DFT results

Crystal; Symmetry; Case; Theory; Remark; Result; experiment
Ta5NbN6; P-62m, no. 189; -; DFT-PBEsol; -; "elastic modulus C33 713.8 GPa; elastic modulus C44 202.8 GPa"; -
CuSnO2; P4mm, no. 99; two-dimensional structure, 5 monolayers; LDA+U; doubtful; near-Fermi-level density of states (DOS, window half-width ≈ 0.2 eV) 0.437 states/eV per atom; -
Ga3AsSb2(11-20) surface; P3m1, no. 156; film thickness 8.5 Å; DFT-PBEsol; -; E_surf 0.54 J/m2; -
Zr2Si(1 0 0) surface; I4/mcm, no. 140; film thickness 9.8 Å; DFT (LDA); -; calculated energy band gap 0.00 eV; bulk Zr2Si (tetragonal, I4/mcm): band gap 0 eV (metallic, no gap)